With TPSS, we obtain for HfZrMoAu (space group P4mm, No. 99) a ΔH$_{f}$ of -0.36 eV per atom.
Calculations on SnZr$_{3}$SeTe$_{7}$ (space group Pm, No. 6) with SOGGA (remark: doubtful: it includes the strain energy of another functional's geometry) yield a ΔH$_{f}$ of -0.68 eV per atom.
With DFT (r2SCAN), we obtain for CaAs$_{2}$ (space group Cmcm, No. 63) a ΔH$_{f}$ of -0.81 eV per atom.
With DFT (LDA), we obtain for HgBeZn2S4 (space group R3m, #160) a ΔH$_{f}$ of -0.74 eV per atom.
Calculations on NaCaCdP (space group F$\bar{4}$3m, No. 216) with DFT (r2SCAN) yield a ΔH$_{f}$ of -0.48 eV per atom.
Calculations on KLiBe2Sb2 (space group P-3m1) with MS0 yield a ΔH$_{f}$ of -0.27 eV per atom.
With DFT (LDA), we obtain for Mg$_{2}$ZnHg$_{3}$Se$_{3}$Te$_{3}$ (space group Cm, No. 8) (remark: doubtful: it includes the strain energy of another functional's geometry) a ΔH$_{f}$ of -0.50 eV per atom.
With MACE-MPA-0 (machine-learned potential), we obtain for ZrAu$_{3}$ (space group I4/mmm, No. 139) a ΔH$_{f}$ of -0.44 eV per atom.
Calculations on Pb$_{2}$ZnS$_{3}$ (space group Cmcm, No. 63) with DFT-PBEsol yield a ΔH$_{f}$ of -0.50 eV per atom.
With DFT-PBEsol, we obtain for BaPt$_{3}$Cu$_{2}$ (space group P6/mmm, No. 191) a ΔH$_{f}$ of -0.48 eV per atom.
Calculations on Ca$_{4}$Mg$_{4}$Sn$_{3}$Ge (space group I4mm, No. 107) with MACE-MPA-0 (machine-learned potential) yield a ΔH$_{f}$ of -0.54 eV per atom.
With PET-OMat-S (machine-learned potential), we obtain for Hf$_{4}$TeSe$_{3}$ (space group C2, No. 5) a ΔH$_{f}$ of -0.96 eV per atom.
With DFT-PBEsol, we obtain for RbBiS$_{2}$ (space group R$\bar{3}$m, No. 166) a ΔH$_{f}$ of -0.81 eV per atom.
With PET-MAD-S 1.6 (machine-learned potential), we obtain for Ag$_{2}$HfCl$_{6}$ (space group R$\bar{3}$, No. 148) a ΔH$_{f}$ of -1.46 eV per atom.
Calculations on C40 vanadium disilicide (space group P6$_{2}$22, No. 180) with mBEEF yield a ΔH$_{f}$ of -0.39 eV per atom. As measured, it has a formation enthalpy of -125.6 kJ/mol (hexagonal).
With DFT-PBEsol, we obtain for SrMgLaIn (space group P4mm) a ΔH$_{f}$ of -0.28 eV per atom.
With hybrid DFT (HSE06), we obtain for TaCo$_{2}$Al (space group P4/mmm, No. 123) a ΔH$_{f}$ of -0.14 eV per atom.
With rVV10, we obtain for Hf$_{3}$Se$_{5}$Te (space group P3m1, No. 156) a ΔH$_{f}$ of -1.19 eV per atom.
Calculations on ZrCdIn2 (space group P4/mmm) with MACE-MPA-0 (machine-learned potential) yield a ΔH$_{f}$ of -0.24 eV per atom.
With DFT (r2SCAN), we obtain for Zr$_{2}$VRe (space group R$\bar{3}$m, No. 166) a ΔH$_{f}$ of -0.21 eV per atom.
Calculations on SnGeSi6 (space group P3m1) with MS1 (remark: doubtful: it includes the strain energy of another functional's geometry) yield a ΔH$_{f}$ of 0.12 eV per atom.
Calculations on Ti$_{3}$Zr (space group P$\bar{6}$m2, No. 187) with RPA@r2SCAN (remark: doubtful: it includes the strain energy of another functional's geometry) yield a ΔH$_{f}$ of 0.06 eV per atom.
Calculations on Na$_{2}$ScSbTe$_{4}$ (space group P2/m, No. 10) with MS0 yield a ΔH$_{f}$ of -0.89 eV per atom.
Calculations on SrCaCd (space group P4/nmm, No. 129) with mBEEF yield a ΔH$_{f}$ of -0.25 eV per atom.
With DFT (LDA), we obtain for SnGe2SiSe8 (space group P-4) (remark: doubtful: it includes the strain energy of another functional's geometry) a ΔH$_{f}$ of -0.25 eV per atom.
With AM05, we obtain for Nb$_{3}$C$_{2}$ (space group P4/mbm, No. 127) (remark: doubtful: it includes the strain energy of another functional's geometry) a ΔH$_{f}$ of -0.27 eV per atom.
With SG4, we obtain for BaCa$_{5}$Sr$_{3}$Mg$_{3}$ (space group Cmm2, No. 35) a ΔH$_{f}$ of -0.02 eV per atom.
Calculations on FeNiF$_{6}$ (space group R$\bar{3}$, No. 148) with rMS-RPBEl (remark: doubtful: it includes the strain energy of another functional's geometry) yield a ΔH$_{f}$ of -1.73 eV per atom.
With PET-OMat-S (machine-learned potential), we obtain for Ag$_{2}$Pt$_{3}$Zn (space group P4/mmm, No. 123) a ΔH$_{f}$ of -0.18 eV per atom.
With SevenNet-l3i5 (machine-learned potential), we obtain for Ag$_{2}$CuSiS$_{4}$ (space group I$\bar{4}$, No. 82) a ΔH$_{f}$ of -0.33 eV per atom.
With rSCAN, we obtain for BaAg$_{2}$P$_{2}$ (space group I4/mmm, No. 139) (remark: doubtful: it includes the strain energy of another functional's geometry) a ΔH$_{f}$ of -0.51 eV per atom.
With DFT-PBEsol, we obtain for WRu3Cu2 (space group P4/mmm) a ΔH$_{f}$ of 0.30 eV per atom.